Calculations on CaSrF₄ (R-3m) with r²SCAN yield a highest polar longitudinal optical phonon frequency of 443 cm⁻¹. With r²SCAN, we obtain for La₂O₂Se (I4/mmm) a highest polar longitudinal optical phonon frequency of 549 cm⁻¹. Calculations on CoSr₃ON₂ (P4/mmm) with r2SCAN and HSE06 yield a highest polar longitudinal optical phonon frequency of 802 cm⁻¹. With r²SCAN, we obtain for YCuOSe (P4/nmm) a highest polar longitudinal optical phonon frequency of 581 cm⁻¹. Calculations on Sn₃O₄ (P2₁/c) with r2SCAN and r2SCAN+rVV10 yield a highest polar longitudinal optical phonon frequency of 684 cm⁻¹. Calculations on Al₂Y₄O₉ (P2₁/c) with r²SCAN yield a highest polar longitudinal optical phonon frequency of 926 cm⁻¹. Calculations on Fe11O12 (P-1) with r2SCAN+U and HSE06 yield a highest polar longitudinal optical phonon frequency of 607 cm⁻¹. Calculations on ZrVF6 (Fm-3m) with r2SCAN+U and HSE06 yield a highest polar longitudinal optical phonon frequency of 652 cm⁻¹. Calculations on FeRb₂F₅ (Pnma) with r2SCAN+U and HSE06 yield a highest polar longitudinal optical phonon frequency of 568 cm⁻¹. With r2SCAN+U and HSE06, we obtain for VTl₃F₆ (R-3m) a highest polar longitudinal optical phonon frequency of 552 cm⁻¹. Calculations on YAu2(SO4)4 (C2/m) with r2SCAN and HSE06 yield a highest polar longitudinal optical phonon frequency of 1285 cm⁻¹. With r²SCAN, we obtain for irarsite (IrAsS) (P2₁3) a highest polar longitudinal optical phonon frequency of 393 cm⁻¹. Calculations on CaCr2Se4 (P2/m) with r2SCAN and HSE06 yield a highest polar longitudinal optical phonon frequency of 297 cm⁻¹. Calculations on SiSeS (Ima2) with r2SCAN and r2SCAN+rVV10 yield a highest polar longitudinal optical phonon frequency of 592 cm⁻¹. Calculations on TlRb₃Cl₆ (P2₁/c) with r2SCAN and r2SCAN+rVV10 yield a highest polar longitudinal optical phonon frequency of 271 cm⁻¹. With r2SCAN and r2SCAN+rVV10, we obtain for Cd(C₂H₆OS)₂(SCN)₂ (P-1) a highest polar longitudinal optical phonon frequency of 3153 cm⁻¹. With r²SCAN, we obtain for Bi2Pt2O7 (Fd-3m) (remark: has imaginary modes) a highest polar longitudinal optical phonon frequency of 620 cm⁻¹. Calculations on TiCrSbO₆ (P4₂nm) with r2SCAN+U and HSE06 yield a highest polar longitudinal optical phonon frequency of 812 cm⁻¹. With r2SCAN+rVV10 and PBEsol+U, we obtain for CrAlS₃ (Cmc2₁) a highest polar longitudinal optical phonon frequency of 543 cm⁻¹. With r2SCAN and r2SCAN+rVV10, we obtain for Al₂MgSe₄ (I-42m) a highest polar longitudinal optical phonon frequency of 439 cm⁻¹. Calculations on YTeO3(NO3) (Cmce) with r2SCAN and r2SCAN+rVV10 yield a highest polar longitudinal optical phonon frequency of 1562 cm⁻¹. With r²SCAN, we obtain for ScLu₃O₆ (R-3) a highest polar longitudinal optical phonon frequency of 654 cm⁻¹. Calculations on V₂HfSr₃O₉ (C2) with r2SCAN+U and HSE06 yield a highest polar longitudinal optical phonon frequency of 853 cm⁻¹. Calculations on GePO₄F (Pnma) with r²SCAN yield a highest polar longitudinal optical phonon frequency of 1224 cm⁻¹.